DFT results

Compound; Space group; Method; Result; expt.
chalcopyrite copper aluminium diselenide; -; r2SCAN; "first-order pressure coefficient of the electronic gap 74.3 meV/GPa; computed V(dE_g/dV) -5.35 eV; computed V(∂E_g^dir/∂V) -5.35 eV; bulk modulus of elasticity 72.1 GPa"; bulk modulus = 84 GPa (chalcopyrite)
RhPt2Ge4; R-3m; r2SCAN; "Pt–Ge nearest-neighbor distance 2.47 Å; Rh–Ge nearest-neighbor distance 2.56 Å"; -
Y2Ru3Rh; R-3m; r2SCAN; "imaginary part of the dielectric constant due to interband transitions at 0.5 eV 82; imaginary part of the dielectric constant due to interband transitions at 0.75 eV 60; imaginary part of the dielectric constant due to interband transitions at 1 eV 53; imaginary part of the dielectric constant due to interband transitions at 1.25 eV 54; imaginary part of the dielectric constant due to interband transitions at 1.5 eV 61; imaginary part of the dielectric constant due to interband transitions at 2 eV 34"; -
NiRhP; P4/nmm; r2SCAN; "bare Drude plasma energy 3.19 eV; opaque-surface solar absorptance α_sol 49 %; visible light transmittance of a 10 nm film 21 %; average imaginary part of the interband relative permittivity (800–2500 nm) 20"; -
CaLaNi2Sb2; P63/mmc; r2SCAN; density of states at the Fermi level 0.45 per eV per atom; -
Tl2HgNpCl8; P2/m; r2SCAN+U; magnetic moment on the neptunium atom 2.88 Bohr magnetons; -
MnIrGe; P-62m; r2SCAN; N(E_F) with SOC 0.27 per eV per atom; -
MgAuAl4Ge2; R-3m; r2SCAN; average imaginary part of the interband relative permittivity (800–2500 nm) 14; -
Y3Co2Al5; P4/mbm; r2SCAN; "Y 4d partial density of states at the Fermi level per eV per Y atom 0.72; Co 3d partial density of states at the Fermi level per eV per Co atom 0.87; Al 3p partial density of states at the Fermi level per eV per Al atom 0.31"; -
Sc4AlSnN; Cmcm; r2SCAN; "principal component of the electric field gradient at the nitrogen site 2.25 ×10²¹ V/m²; (V_xx − V_yy)/V_zz at the N site 0.01; magnitude of the N quadrupole coupling constant 1.11 MHz; frequency of the uppermost N NQR line 0.838 MHz"; -
KSnIO6; P312; r2SCAN+SOC; "VB spin splitting 7 meV; conduction-band spin splitting 0.00 meV"; -
ScTiIr2; P4/mmm; r2SCAN; "lightness (L*) 78; a* value 1; CIE b* 2; chroma (C*_ab) 2"; -